{"formula": "amorphous Ga-Zn oxide (Ga:Zn = 1:2)", "case": "Ga atom (neighbours O at 1.83, 1.89 and 1.93 Å; nearest metal Zn at 2.74 Å; 2.14 Å from the defect) with the most spin in its sphere at an O vacancy holding one H (charge 0; as H on metal; the missing O was bonded to 2 Ga and 1 Zn; nearest metals Zn at 1.7 Å, Ga at 2.1 Å, Ga at 2.1 Å, Ga at 3.4 Å and Zn at 3.4 Å)", "xc": "r2SCAN meta-GGA", "remark": "a learned potential made the glass; it may ionize in a larger cell; this form is never the stable one in HSE06", "l = 0 component of the spin population in the atom's PAW augmentation sphere [electrons]": 0.161, "atomic p spin population (PAW sphere) [electrons]": 0.114, "net spin of d character in the atom's projector augmented-wave sphere [electrons]": 0.001}
{"formula": "low-density non-crystalline InGaZnO4 (mass density 4.75 g/cm³)", "case": "In atom (neighbours O at 2.07, 2.10, 2.11, 2.23, 2.41 and 2.54 Å; nearest metal In at 3.13 Å; 5.54 Å from the defect) at an O vacancy holding one H (charge 0; as H on metal; the missing O was bonded to 3 In; nearest metals In at 2.3 Å, In at 2.3 Å, In at 3.0 Å, Zn at 3.2 Å and Ga at 3.2 Å)", "xc": "LAK on r2SCAN geometries", "remark": "a learned potential made the glass; this form is never the stable one in HSE06", "l = 0 component of the spin population in the atom's PAW augmentation sphere [electrons]": 0.002, "atomic p spin population (PAW sphere) [electrons]": -0.001, "net spin of d character in the atom's projector augmented-wave sphere [electrons]": 0.000}
{"formula": "amorphous 1:2:1 indium-gallium-zinc oxide", "case": "O atom (neighbours Ga at 1.93 Å (which has 3 O), In at 2.15 Å (6 O), In at 2.22 Å (5 O); 2.9 Å from the defect) at an O vacancy holding one H (charge 0; as H on metal; the missing O was bonded to 1 In, 2 Ga and 1 Zn; nearest metals Ga at 1.8 Å, In at 1.9 Å, Zn at 2.6 Å, Ga at 2.6 Å and In at 3.6 Å)", "xc": "LAK on r2SCAN geometries", "remark": "a learned potential made the glass; this form is never the stable one in HSE06", "l = 0 component of the spin population in the atom's PAW augmentation sphere [electrons]": 0.007, "atomic p spin population (PAW sphere) [electrons]": 0.076}
{"formula": "Ga2O3 in the amorphous state", "case": "Ga atom (neighbours O at 1.81, 1.87, 1.88 and 1.93 Å; nearest metal Ga at 2.99 Å; 4.33 Å from the defect) at an O vacancy holding one H (charge 0; as H on metal; the missing O was bonded to 3 Ga; nearest metals Ga at 1.5 Å, Ga at 1.7 Å, Ga at 2.7 Å, Ga at 2.8 Å and Ga at 3.4 Å)", "xc": "HSE06 on r2SCAN geometries", "remark": "a learned potential made the glass; this form is never the stable one in HSE06", "l = 0 component of the spin population in the atom's PAW augmentation sphere [electrons]": 0.004, "atomic p spin population (PAW sphere) [electrons]": 0.004, "net spin of d character in the atom's projector augmented-wave sphere [electrons]": 0.001}
{"formula": "amorphous 2:3:1 indium-gallium-zinc oxide", "case": "Ga atom (neighbours O at 1.81, 1.85 and 1.85 Å; nearest metal In at 2.97 Å; 1.63 Å from the defect) at an O vacancy with one H 2.3 Å away (charge 0; as H on metal; the missing O was bonded to 2 In and 1 Ga; the metals nearest to the vacant site are Ga at 1.6 Å, In at 1.9 Å, In at 3.3 Å, In at 3.4 Å and Ga at 3.6 Å)", "xc": "HSE06 on r2SCAN geometries", "remark": "a learned potential made the glass; this form is never the stable one in HSE06", "l = 0 component of the spin population in the atom's PAW augmentation sphere [electrons]": 0.051, "atomic p spin population (PAW sphere) [electrons]": 0.080, "net spin of d character in the atom's projector augmented-wave sphere [electrons]": 0.018}
{"formula": "amorphous In-Ga-Zn oxide (In:Ga:Zn = 3:2:1)", "case": "H atom (neighbours Ga at 1.76 Å (which has 4 O), In at 1.84 Å (5 O); nearest O at 2.30 and 2.33 Å) at an O vacancy with one H 3.4 Å away (charge 0; as H on metal; the missing O was bonded to 2 In and 2 Ga; the metals nearest to the vacant site are Ga at 1.9 Å, In at 2.0 Å, Zn at 2.2 Å, Ga at 2.9 Å and Zn at 3.7 Å)", "xc": "HSE06 on r2SCAN geometries", "remark": "a learned potential made the glass; this form is never the stable one in HSE06", "l = 0 component of the spin population in the atom's PAW augmentation sphere [electrons]": 0.006}
{"formula": "amorphous Ga-Zn mixed oxide with a molar Ga-to-Zn ratio of 1:5", "case": "Zn atom (neighbours O at 1.94, 1.97, 2.04 and 2.05 Å; nearest metal Ga at 3.18 Å; 5.08 Å from the defect) at an O vacancy holding one H (charge 0; as H on metal; the missing O was bonded to 2 Ga and 1 Zn; nearest metals Ga at 1.9 Å, Ga at 2.1 Å, Zn at 2.5 Å, Zn at 2.8 Å and Zn at 2.8 Å)", "xc": "r2SCAN meta-GGA", "remark": "a learned potential made the glass; it may ionize in a larger cell; this form is never the stable one in HSE06", "l = 0 component of the spin population in the atom's PAW augmentation sphere [electrons]": 0.002, "atomic p spin population (PAW sphere) [electrons]": 0.001, "net spin of d character in the atom's projector augmented-wave sphere [electrons]": 0.001}
{"formula": "amorphous In-Ga mixed oxide with a molar In-to-Ga ratio of 1:2", "case": "Ga atom (neighbours O at 1.85, 1.86, 1.89 and 1.91 Å; nearest metal Ga at 3.07 Å; 6.69 Å from the defect) at an O vacancy holding one H (charge 0; as H on metal; the missing O was bonded to 1 In and 2 Ga; nearest metals Ga at 1.7 Å, Ga at 1.9 Å, Ga at 3.0 Å, Ga at 3.2 Å and In at 3.3 Å)", "xc": "LAK on r2SCAN geometries", "remark": "a learned potential made the glass; it may ionize in a larger cell; this form is never the stable one in HSE06", "l = 0 component of the spin population in the atom's PAW augmentation sphere [electrons]": 0.008, "atomic p spin population (PAW sphere) [electrons]": 0.005, "net spin of d character in the atom's projector augmented-wave sphere [electrons]": 0.001}
{"formula": "amorphous In-Ga oxide (In:Ga = 3:1)", "case": "H atom (neighbours In at 1.86 Å (which has 4 O), In at 2.14 Å (5 O); nearest O at 2.56 and 2.70 Å) at an O vacancy with one H 2.6 Å away (charge 0; as H on metal; the missing O was bonded to 2 In and 1 Ga; the metals nearest to the vacant site are Ga at 1.9 Å, In at 2.3 Å, In at 2.3 Å, Ga at 3.0 Å and In at 3.4 Å)", "xc": "HSE06 on r2SCAN geometries", "remark": "a learned potential made the glass; this form is never the stable one in HSE06", "l = 0 component of the spin population in the atom's PAW augmentation sphere [electrons]": 0.021}
{"formula": "amorphous In-Ga mixed oxide with a molar In-to-Ga ratio of 1:5", "case": "In atom (neighbours O at 2.09, 2.14, 2.20, 2.26, 2.31 and 2.33 Å; H at 2.17 Å; nearest metal Ga at 2.92 Å; 2.17 Å from the defect) at an O vacancy with one H 3.3 Å away (charge 0; as H on metal; the missing O was bonded to 3 Ga; the metals nearest to the vacant site are Ga at 1.4 Å, Ga at 1.8 Å, Ga at 2.2 Å, Ga at 3.2 Å and Ga at 3.6 Å)", "xc": "HSE06 on r2SCAN geometries", "remark": "a learned potential made the glass; this form is never the stable one in HSE06", "l = 0 component of the spin population in the atom's PAW augmentation sphere [electrons]": 0.003, "atomic p spin population (PAW sphere) [electrons]": 0.002, "net spin of d character in the atom's projector augmented-wave sphere [electrons]": 0.001}
{"formula": "amorphous In-Ga oxide (In:Ga = 1:1)", "case": "H atom (neighbours Ga at 1.63 Å (which has 2 O), In at 2.14 Å (5 O), In at 2.43 Å (5 O); nearest O at 2.57 and 2.63 Å) at an O vacancy holding one H (charge 0; as H on metal; the missing O was bonded to 3 In and 1 Ga; nearest metals Ga at 1.7 Å, In at 2.2 Å, In at 2.7 Å, In at 2.8 Å and Ga at 3.5 Å)", "xc": "r2SCAN meta-GGA", "remark": "a learned potential made the glass; this form is never the stable one in HSE06", "l = 0 component of the spin population in the atom's PAW augmentation sphere [electrons]": 0.034}
{"formula": "amorphous 4:1:1 indium-gallium-zinc oxide", "case": "In atom (neighbours O at 2.12, 2.13, 2.14, 2.14 and 2.15 Å; H at 2.07 Å; nearest metal Zn at 2.92 Å; 2.07 Å from the defect) at an O vacancy holding one H (charge 0; as H on metal; the missing O was bonded to 3 In; nearest metals Ga at 2.0 Å, In at 2.3 Å, In at 2.3 Å, In at 2.6 Å and In at 3.7 Å)", "xc": "HSE06 on r2SCAN geometries", "remark": "a learned potential made the glass; the structure isn't a minimum in HSE06; it may ionize in a larger cell; this form is never the stable one in HSE06", "l = 0 component of the spin population in the atom's PAW augmentation sphere [electrons]": 0.005, "atomic p spin population (PAW sphere) [electrons]": 0.010, "net spin of d character in the atom's projector augmented-wave sphere [electrons]": 0.006}
{"formula": "amorphous In-Zn mixed oxide with a molar In-to-Zn ratio of 1:2", "case": "Zn atom (neighbours O at 1.95, 1.96 and 1.98 Å; nearest metal Zn at 2.64 Å; 2.03 Å from the defect) at an O vacancy holding one H (charge 0; as H on metal; the missing O was bonded to 1 In and 3 Zn; nearest metals Zn at 2.0 Å, Zn at 2.3 Å, Zn at 2.3 Å, In at 2.4 Å and Zn at 2.7 Å)", "xc": "LAK on r2SCAN geometries", "remark": "a learned potential made the glass; it may ionize in a larger cell; this form is never the stable one in HSE06", "l = 0 component of the spin population in the atom's PAW augmentation sphere [electrons]": 0.051, "atomic p spin population (PAW sphere) [electrons]": 0.054, "net spin of d character in the atom's projector augmented-wave sphere [electrons]": 0.010}
{"formula": "amorphous 5:1:6 indium-gallium-zinc oxide", "case": "Ga atom (neighbours O at 1.79, 1.84 and 1.89 Å; nearest metal Zn at 2.78 Å; 1.64 Å from the defect) with the most spin in its sphere at an O vacancy holding one H (charge 0; as H on metal; the missing O was bonded to 1 In, 1 Ga and 2 Zn; nearest metals Ga at 1.6 Å, In at 2.0 Å, Zn at 2.6 Å, Zn at 2.7 Å and Zn at 2.7 Å)", "xc": "LAK on r2SCAN geometries", "remark": "a learned potential made the glass; it may ionize in a larger cell; this form is never the stable one in HSE06", "l = 0 component of the spin population in the atom's PAW augmentation sphere [electrons]": 0.064, "atomic p spin population (PAW sphere) [electrons]": 0.086, "net spin of d character in the atom's projector augmented-wave sphere [electrons]": 0.009}
{"formula": "amorphous In-Ga-Zn oxide (In:Ga:Zn = 2:1:2)", "case": "H atom (neighbours Ga at 1.68 Å (which has 4 O), Ga at 1.89 Å (4 O); nearest O at 2.56 and 2.60 Å) at an O vacancy holding one H (charge 0; as H on metal; the missing O was bonded to 2 In and 1 Ga; nearest metals Ga at 1.6 Å, In at 1.7 Å, Ga at 3.3 Å, In at 3.4 Å and Zn at 3.5 Å)", "xc": "HSE06 on r2SCAN geometries", "remark": "a learned potential made the glass; it may ionize in a larger cell; this form is never the stable one in HSE06", "l = 0 component of the spin population in the atom's PAW augmentation sphere [electrons]": 0.022}
{"formula": "amorphous In-Zn mixed oxide with a molar In-to-Zn ratio of 1:5", "case": "Zn atom (neighbours O at 1.95, 1.96 and 1.99 Å; nearest metal Zn at 2.86 Å; 1.96 Å from the defect) at an O vacancy with one H 2.1 Å away (charge 0; as H on metal; the missing O was bonded to 4 Zn; the metals nearest to the vacant site are Zn at 1.9 Å, Zn at 2.0 Å, Zn at 2.1 Å, Zn at 2.4 Å and Zn at 2.7 Å)", "xc": "HSE06 on r2SCAN geometries", "remark": "a learned potential made the glass; it may ionize in a larger cell; this form is never the stable one in HSE06", "l = 0 component of the spin population in the atom's PAW augmentation sphere [electrons]": 0.040, "atomic p spin population (PAW sphere) [electrons]": 0.035, "net spin of d character in the atom's projector augmented-wave sphere [electrons]": 0.006}